low-density a-InGaZnO₄ (ρ = 5.53 g/cm³), O atom (bonded to 1 In, 1 Ga and 2 Zn; 3.35 Å from the defect) at an O vacancy holding one H (charge +1; as H on metal; the missing O was bonded to 2 In and 1 Zn; nearest metals In at 1.9 Å, In at 2.0 Å, In at 3.2 Å, Zn at 3.4 Å and In at 3.4 Å) by r²SCAN (remark: not checked against measurements; a learned potential made the glass; includes a lasting rearrangement of the glass; without the cell's charged background, about 0.2 eV higher per unit of positive charge; with the core hole its sign may differ) => initial-state O 1s core-level binding energy shift relative to the O average in the defect-free film 0.65 eV, initial-state O 1s core-level shift (CLS) from the same atom's binding energy in the pristine structure -0.03 eV